Calculated properties

r2SCAN meta-GGA predicts that CuNiTaSi₂ (space group I4̄m2) has a density of states within about 0.2 eV of the Fermi energy of 0.194 states/eV per atom.